Computed values

HSE06 run on Mo:HfO2, monoclinic P21/c, with Mo on 12.5% and compensating vacancies on 6.25% of the cation sites, stress-free, Hf26Mo4O64 SQS supercell, one configuration finished: mean static dielectric constant at fixed strain = 18.9, lowest principal clamped static permittivity ε^S = 15.7, second-largest principal static permittivity at constant strain = 19.3, highest principal static relative permittivity at constant strain = 21.6
PBEsol run on polar orthorhombic (space group No. 29) HfO2 with Y on 6.25% of cation sites, compensating V_O on 1.56% and uncompensated V_O on 1.56% of O sites, stress-free, Hf30Y2O62 SQS supercell, one configuration (remark: not checked against measurements) finished: mean static dielectric constant at fixed strain = 22.5, ε∞ (mean) = 5.29, ε11^S (static, a = long axis) = 19.9, b-axis static k value at fixed strain = 24.4, εc at fixed strain (static, polar axis) = 23.2
PBEsol run on tetragonal (P42/nmc) ZrO2 with In on 12.5% of the cation sites and Ta on 12.5% of the cation sites, stress-free, one quasi-random Zr24In4Ta4O64 cell (remark: the same calculation in r2SCAN+rVV10 missed its lab check) finished: mean static dielectric constant at fixed strain = 58.8, lowest principal clamped static permittivity ε^S = 20.3, second-largest principal static permittivity at constant strain = 65.6, highest principal static relative permittivity at constant strain = 90.5
PBEsol run on monoclinic (P21/c) HfO2 with In on 18.8% of the cation sites and compensating vacancies on 4.69% of the O sites, stress-free, one quasi-random Hf26In6O61 cell finished: mean static dielectric constant at fixed strain = 17.1, lowest principal clamped static permittivity ε^S = 14.6, second-largest principal static permittivity at constant strain = 17.7, highest principal static relative permittivity at constant strain = 18.9
PBEsol run on m-HfO2 (P21/c), -1% biaxial strain relative to the polar phase's (101) plane, lowest-energy orientation for this phase (remark: not checked against measurements; the monoclinic phase is strongly distorted; functionals disagree widely) finished: mean static dielectric constant at fixed strain = 42.0, static permittivity normal to the film (at fixed strain, with its long axis at about 45° to the film's normal, its twofold axis in the film's plane and the normal within its acute angle) = 28.6, lowest principal clamped static permittivity ε^S = 16.6, second-largest principal static permittivity at constant strain = 27.1, highest principal static relative permittivity at constant strain = 82.4
r2SCAN+rVV10 run on HfO2:Si (3.12 cat%) in the monoclinic P21/c phase, stress-free, Hf31SiO64 SQS supercell, one configuration finished: mean static dielectric constant at fixed strain = 17.3, lowest principal clamped static permittivity ε^S = 14.5, second-largest principal static permittivity at constant strain = 17.6, highest principal static relative permittivity at constant strain = 19.6
r2SCAN run on tetragonal (P42/nmc) Hf0.5Zr0.5O2 with Ge on 6.25% of the cation sites, clamped to the polar phase's (111) plane at +2% biaxial strain, in its own lowest orientation, one quasi-random Hf15Zr15Ge2O64 cell (remark: the same calculation in r2SCAN+rVV10 missed its lab check; the tetragonal cell is distorted, and is tetragonal only on average) finished: mean static dielectric constant at fixed strain = 31.8, clamped out-of-plane static dielectric constant, with the fourfold axis tilted about 55° from the normal = 28.5, lowest principal clamped static permittivity ε^S = 19.8, second-largest principal static permittivity at constant strain = 32.4, highest principal static relative permittivity at constant strain = 43.2
HSE06 run on monoclinic (P21/c) ZrO2 with Al on 12.5% of the cation sites and compensating vacancies on 3.12% of the O sites, with the dopants filling adjacent cation planes in turn, normal to the polar phase's a axis, relaxed lattice, Zr28Al4O62 simulation cell finished: mean static dielectric constant at fixed strain = 18.8, lowest principal clamped static permittivity ε^S = 15.5, second-largest principal static permittivity at constant strain = 19.8, highest principal static relative permittivity at constant strain = 21.1
PBEsol run on o-Hf0.75Zr0.25O2 (Pca2₁, polar) with 4.69% of O sites vacant and uncompensated, stress-free, Hf24Zr8O61 SQS supercell, one configuration (remark: not checked against measurements) finished: mean static dielectric constant at fixed strain = 24.1, ε∞ (mean) = 6.08, ε11^S (static, a = long axis) = 21.0, b-axis static k value at fixed strain = 26.2, εc at fixed strain (static, polar axis) = 25.1
r2SCAN+rVV10 with PBEsol's Born charges and ε∞ run on Hf-substituted perovskite SrTiO3 (6 Hf on Ti sites per 8 formula units), one quasi-random atomic arrangement, lattice vectors frozen at their stress-free values, symmetry P21, pseudo-cubic axes a, b, c from shortest to longest, one domain at 0 K (remark: this method missed its lab check; the cell is polar, so this may be a frozen ferroelectric's response; omits the quantum motion that keeps real SrTiO3 non-polar) finished: mean zero-frequency dielectric permittivity ε(0) = 37.4, εa(0) = 42.4, εb(0) = 40.0, static dielectric tensor component εcc = 29.8
r2SCAN+rVV10 with PBEsol's Born charges and ε∞ run on perovskite compound BaTiO3, (110) film at +2% biaxial strain, space group Cm, pseudocubic axes a ≤ b, single domain at 0 K and fixed strain (remark: this method missed its lab check; the cell is polar, so this may be a frozen ferroelectric's response) finished: mean zero-frequency dielectric permittivity ε(0) = 34.7, out-of-plane ε(0) = 41.4, εa(0) = 37.3, εb(0) = 37.5, static dielectric tensor component εcc = 29.2
LDA run on anatase TiO2 with 4 Ti replaced by Te in a supercell of 8 formula units, one SQS supercell relaxed to zero stress, P1 symmetry, parent anatase axes, a ≤ b, clamped single-domain response at 0 K (remark: the same calculation in r2SCAN+rVV10 missed its lab check; the anatase cell is partly reconstructed; functionals give different forms of the anatase cell; the cell is polar, so this may be a frozen ferroelectric's response) finished: mean zero-frequency dielectric permittivity ε(0) = 35.6, εa(0) = 29.1, εb(0) = 41.1, static dielectric tensor component εcc = 36.7
PBEsol run on rutile-type TiO2–GeO2 superlattice with (001) interfaces, 3 and 1 cation planes in turn, stress-free, space group Amm2, the ideal rutile cell's axes a ≤ b, single domain at 0 K and fixed strain (remark: the same calculation in r2SCAN+rVV10 missed its lab check; the cell is polar, so this may be a frozen ferroelectric's response; undoped rutile TiO2 comes out much too soft) finished: mean zero-frequency dielectric permittivity ε(0) = 81.1, zero-frequency relative permittivity along the layer normal = 135, εa(0) = 54.3, εb(0) = 54.3, static dielectric tensor component εcc = 135
r2SCAN+rVV10 run on P42/nmc-phase Hf0.5Zr0.5O2 whose cation sites are 3.12% Ba and whose O sites are 1.56% vacant, the vacancies compensating the dopant, εxx = εyy = +3% referred to the polar phase's (111) plane, this phase's own lowest-energy orientation, one SQS realization, Zr16Hf15BaO63 (remark: this method missed its lab check; the tetragonal cell is distorted, and is tetragonal only on average) finished: mean static dielectric constant at fixed strain = 30.0, clamped out-of-plane static dielectric constant, with the fourfold axis tilted about 55° from the normal = 24.6, lowest principal clamped static permittivity ε^S = 24.3, second-largest principal static permittivity at constant strain = 26.6, highest principal static relative permittivity at constant strain = 39.1
LDA run on rutile-type TiO2–GeO2 superlattice with (100) interfaces, alternating 3 and 1 cation planes, relaxed to zero stress, space group P2/m, ideal rutile axes, single-domain response at constant strain and 0 K (remark: the same calculation in r2SCAN+rVV10 missed its lab check; undoped rutile TiO2 comes out much too soft) finished: mean zero-frequency dielectric permittivity ε(0) = 94.9, zero-frequency relative permittivity along the layer normal = 46.9, εa(0) = 47.0, εb(0) = 57.7, static dielectric tensor component εcc = 180
r2SCAN run on Ga,Sc-codoped t-Hf0.5Zr0.5O2 (P42/nmc) with 6.25% Ga and 6.25% Sc on the cation sublattice and 3.12% of O sites vacant for charge compensation, stress-free, Hf14Zr14Ga2Sc2O62 SQS supercell, one configuration (remark: the same calculation in r2SCAN+rVV10 missed its lab check) finished: mean static dielectric constant at fixed strain = 31.9, lowest principal clamped static permittivity ε^S = 26.4, second-largest principal static permittivity at constant strain = 33.3, highest principal static relative permittivity at constant strain = 36.1